Relaxed structures from a DFT study of As on Si's site next to Cl on C's site in SiC (P63mc)

They can include metastable forms and reference structures, such as a clean host or a free molecule. Learned potentials proposed many of the starting structures, and made any amorphous part.

A periodic cell (AsC79ClSi79, charge +1, net moment 1 μB), relaxed in HSE06:
160
Lattice="-6.1558 10.6622 0 7.6948 -2.6655 -10.0772 -12.3116 -5.3311 0" pbc="T T T"
Si -0.012 -5.321 -10.064
Si 1.549 -2.641 -10.059
Si 4.617 -2.632 -10.063
Si -6.189 -0.038 -10.074
Si -3.075 -0.02 -10.06
Si 0.028 -0.028 -10.069
Si -7.741 2.655 -10.073
Si 1.58 2.659 -10.069
Si 0.012 5.343 -10.059
Si -4.876 2.51 -9.961
Si -1.282 2.514 -9.959
Si -3.076 5.889 -9.866
C -6.156 -5.325 -8.197
C -3.076 -5.332 -8.197
C -7.702 -2.663 -8.204
C -4.616 -2.66 -8.198
C -1.533 -2.661 -8.204
C 1.526 -2.651 -8.171
C 4.632 -2.653 -8.178
C -9.237 -0.002 -8.188
C -6.167 -0.005 -8.191
C -3.074 -0.001 -8.188
C 0.004 0.002 -8.183
C 3.075 0.002 -8.194
C -10.774 2.659 -8.203
C -7.703 2.659 -8.191
C -4.637 2.651 -8.156
C -1.521 2.655 -8.154
C 1.544 2.665 -8.182
C -6.154 5.334 -8.189
C 0.001 5.333 -8.18
C -3.077 5.329 -8.122
Si -4.619 -6.229 -7.578
Si -6.164 -3.546 -7.578
Si -3.069 -3.548 -7.579
Si -0.002 -3.545 -7.553
Si -7.704 -0.896 -7.556
Si -4.621 -0.885 -7.567
Si -1.533 -0.894 -7.554
Si 4.616 -0.882 -7.564
Si -9.245 1.775 -7.557
Si 3.085 1.774 -7.556
Si -7.694 4.439 -7.568
Si 0.003 7.119 -7.551
Si 1.54 -0.885 -7.545
Si -6.19 1.757 -7.525
Si -3.077 1.76 -7.543
Si 0.031 1.761 -7.52
Si -4.628 4.449 -7.542
Si 1.542 4.443 -7.549
Si -1.528 4.45 -7.538
Si -3.077 7.143 -7.545
C -7.712 -6.223 -5.685
C -9.237 -3.554 -5.662
C -6.181 -3.536 -5.699
C -3.052 -3.538 -5.7
C -10.772 -0.888 -5.658
C -7.698 -0.887 -5.662
C -4.617 -0.867 -5.691
C -1.537 -0.884 -5.662
C 1.536 -0.884 -5.655
C -12.314 1.775 -5.657
C -9.236 1.775 -5.661
C -6.162 1.774 -5.651
C -3.076 1.783 -5.663
C -10.774 4.414 -5.698
C -7.68 4.433 -5.69
C -4.617 4.442 -5.66
C -1.535 4.443 -5.656
C -6.152 7.108 -5.661
C -3.079 7.118 -5.65
C 0.004 1.777 -5.645
Si -6.163 -5.332 -5.101
Si -7.7 -2.665 -5.05
Si -4.616 -2.656 -5.101
Si -1.534 -2.664 -5.05
Si -9.229 5.329 -5.103
Si -10.768 -2.663 -5.032
Si -12.309 0.002 -5.035
Si -9.233 0 -5.038
Si -6.156 -0.004 -5.042
Si -3.079 0.002 -5.045
Si -0.001 -0.002 -5.03
Si 3.077 0 -5.044
Si -10.774 2.663 -5.048
Si -7.7 2.669 -5.043
Si -4.619 2.668 -5.039
Si -1.537 2.67 -5.033
Si -6.158 5.331 -5.046
Si -3.077 5.338 -5.042
Si -4.616 8 -5.036
Si -1.541 8.003 -5.043
As -10.772 6.223 -3.328
C -9.248 -5.333 -3.15
C -4.616 -2.536 -3.179
C -6.157 0.007 -3.155
C -3.075 0.014 -3.156
C -7.689 2.662 -3.152
C -4.616 2.669 -3.156
C -1.537 2.671 -3.15
C -12.421 5.269 -3.176
C -9.124 5.27 -3.178
C -6.145 5.33 -3.153
C -3.077 5.329 -3.154
C -7.698 7.993 -3.15
C -10.772 -2.665 -3.147
C -7.693 -2.67 -3.149
C -12.308 0.003 -3.149
C -9.232 0.001 -3.148
C -0.007 -0.001 -3.146
C -13.858 2.658 -3.15
C -10.772 2.672 -3.142
C -4.622 7.997 -3.149
Si -10.783 -4.443 -2.523
Si -7.727 -4.443 -2.52
Si -12.31 -1.774 -2.52
Si -9.236 -1.776 -2.519
Si -6.173 -1.754 -2.518
Si -3.059 -1.75 -2.518
Si -13.853 0.881 -2.527
Si -10.771 0.886 -2.52
Si -7.691 0.889 -2.524
Si -4.616 0.896 -2.525
Si -1.539 0.899 -2.519
Si -12.328 3.528 -2.518
Si -9.219 3.531 -2.519
Si -15.397 3.551 -2.524
Si -6.151 3.554 -2.524
Si -3.078 3.555 -2.523
Si -7.664 6.222 -2.52
Si -4.61 6.22 -2.527
Si -6.157 8.885 -2.518
C -10.786 -4.441 -0.63
C -12.309 -1.772 -0.629
C -9.236 -1.779 -0.626
C -6.201 -1.757 -0.636
C -13.853 0.876 -0.632
C -10.77 0.889 -0.627
C -7.692 0.891 -0.63
C -4.616 0.907 -0.636
C -1.535 0.905 -0.627
C -15.396 3.55 -0.627
C -12.324 3.521 -0.616
C -9.224 3.529 -0.617
C -6.154 3.557 -0.626
C -3.077 3.556 -0.63
C -13.877 6.22 -0.617
Cl -10.775 6.222 -0.576
C -7.671 6.224 -0.616
C -4.609 6.223 -0.631
C -9.185 8.91 -0.635
C -6.156 8.882 -0.625
Si -13.847 -2.657 -0.005
Si -10.778 -2.663 -0.004
Si -12.309 -0.002 -0.005
Si -9.227 0 -0.006
Si -0.011 0 -0.006
Si -4.611 2.672 -0.004
Si -3.079 5.325 -0.007
Si -4.622 7.995 0.001

A periodic cell (AsC79ClSi79), relaxed in HSE06:
160
Lattice="-6.1558 10.6622 0 7.6948 -2.6655 -10.0772 -12.3116 -5.3311 0" pbc="T T T"
Si -0.007 -5.323 -10.068
Si -6.189 -0.038 -10.075
Si -3.075 -0.023 -10.062
Si 0.03 -0.037 -10.069
Si -7.74 2.652 -10.073
Si 1.572 2.658 -10.069
Si 0.002 5.343 -10.063
Si 1.595 -2.67 -10.035
Si 4.573 -2.658 -10.042
Si -4.866 2.511 -9.966
Si -1.292 2.513 -9.962
Si -3.078 6.016 -9.816
C -6.156 -5.32 -8.196
C -3.078 -5.334 -8.197
C -7.704 -2.663 -8.204
C -4.618 -2.66 -8.199
C -1.539 -2.664 -8.204
C 1.502 -2.634 -8.151
C 4.653 -2.636 -8.158
C -9.239 -0.003 -8.188
C -6.17 -0.008 -8.192
C -3.075 -0.002 -8.189
C 0.002 0.005 -8.182
C 3.073 0.003 -8.193
C -4.642 2.644 -8.157
C -10.772 2.657 -8.202
C -7.705 2.657 -8.191
C -1.519 2.65 -8.154
C 1.543 2.666 -8.182
C -6.154 5.333 -8.19
C -0.003 5.333 -8.179
C -3.079 5.302 -8.112
Si -4.623 -6.231 -7.58
Si -6.165 -3.546 -7.58
Si -3.071 -3.549 -7.581
Si -0.004 -3.543 -7.551
Si -7.707 -0.898 -7.557
Si -4.622 -0.885 -7.568
Si -1.532 -0.896 -7.556
Si 4.619 -0.88 -7.559
Si -9.245 1.774 -7.558
Si 3.081 1.773 -7.557
Si -7.692 4.439 -7.569
Si 1.537 4.444 -7.55
Si -3.079 7.142 -7.609
Si 1.533 -0.884 -7.54
Si -6.191 1.755 -7.529
Si -3.078 1.763 -7.546
Si 0.027 1.762 -7.524
Si -4.621 4.445 -7.546
Si -1.538 4.447 -7.54
Si 0.002 7.122 -7.548
C -7.714 -6.218 -5.68
C -9.24 -3.553 -5.664
C -6.182 -3.536 -5.699
C -3.055 -3.539 -5.701
C -10.773 -0.889 -5.658
C -7.7 -0.888 -5.663
C -4.618 -0.867 -5.693
C -1.538 -0.886 -5.664
C -12.314 1.773 -5.653
C -9.237 1.773 -5.661
C -6.164 1.773 -5.653
C -3.078 1.782 -5.664
C -10.777 4.412 -5.698
C -7.683 4.432 -5.69
C -4.621 4.441 -5.661
C -1.534 4.441 -5.654
C -6.155 7.104 -5.66
C -3.08 7.12 -5.669
C 1.534 -0.88 -5.65
C 0.002 1.776 -5.645
Si -6.164 -5.332 -5.098
Si -7.703 -2.666 -5.052
Si -4.618 -2.656 -5.099
Si -1.533 -2.667 -5.052
Si -9.233 5.328 -5.101
Si -3.079 5.345 -5.053
Si -1.55 7.999 -5.052
Si -10.771 -2.665 -5.033
Si -12.312 0 -5.034
Si -9.234 -0.001 -5.036
Si -6.157 -0.005 -5.04
Si -3.08 0.001 -5.044
Si -0.003 -0.002 -5.028
Si 3.074 0.001 -5.04
Si -10.777 2.66 -5.047
Si -7.7 2.667 -5.042
Si -4.621 2.67 -5.042
Si -1.54 2.67 -5.032
Si -6.159 5.329 -5.046
Si -4.611 7.996 -5.045
As -10.773 6.223 -3.32
C -7.696 -2.673 -3.156
C -4.617 -2.536 -3.182
C -6.157 0.004 -3.157
C -3.077 0.012 -3.158
C -13.86 2.657 -3.152
C -7.689 2.658 -3.152
C -4.618 2.67 -3.163
C -12.422 5.267 -3.174
C -9.125 5.267 -3.177
C -6.147 5.328 -3.152
C -3.079 5.33 -3.158
C -7.699 7.991 -3.156
C -4.624 7.996 -3.151
C -9.25 -5.334 -3.147
C -10.775 -2.667 -3.147
C -12.309 0 -3.146
C -9.231 -0.001 -3.147
C -0.012 -0.002 -3.143
C -10.772 2.67 -3.142
C -1.54 2.669 -3.149
Si -10.787 -4.445 -2.52
Si -7.728 -4.443 -2.517
Si -12.314 -1.776 -2.518
Si -9.236 -1.779 -2.518
Si -6.177 -1.759 -2.511
Si -3.058 -1.754 -2.511
Si -13.856 0.881 -2.529
Si -10.77 0.883 -2.518
Si -7.687 0.885 -2.512
Si -4.617 0.899 -2.524
Si -1.546 0.896 -2.507
Si -15.399 3.549 -2.525
Si -12.33 3.525 -2.518
Si -9.218 3.528 -2.515
Si -6.152 3.553 -2.523
Si -3.08 3.556 -2.525
Si -7.666 6.222 -2.518
Si -4.611 6.22 -2.528
Si -6.16 8.883 -2.519
C -4.617 0.932 -0.65
C -10.789 -4.444 -0.628
C -12.313 -1.774 -0.627
C -9.239 -1.783 -0.626
C -6.217 -1.773 -0.649
C -13.854 0.875 -0.633
C -10.768 0.885 -0.626
C -7.679 0.883 -0.623
C -1.549 0.9 -0.62
C -15.398 3.547 -0.628
C -12.326 3.515 -0.616
C -9.223 3.522 -0.617
C -6.156 3.558 -0.625
C -3.078 3.56 -0.631
C -13.879 6.214 -0.616
Cl -10.776 6.216 -0.565
C -7.674 6.221 -0.615
C -4.612 6.221 -0.631
C -9.174 8.898 -0.647
C -6.157 8.88 -0.626
Si -10.78 -2.665 -0.005
Si -12.31 -0.005 -0.006
Si -9.216 -0.002 -0.007
Si -0.024 -0.001 -0.007
Si -4.613 2.674 -0.007
Si -1.542 2.666 -0.006
Si -3.08 5.325 -0.008
Si -4.626 7.994 0
